First-principles data

With ωB97X-D3(BJ), we obtain for the gas-phase ligand-exchange TS for Pt(CH2CHCH2)2 + BH3 → PtH(CH2CHCH2) + BH2CH2CHCH2 (reaction step 1 of 2 on the singlet potential energy surface) a d(B–C) for the bond formed by the reaction of 2.15 Å and a Mayer bond index of the B-C bond that the reaction creates of 0.43.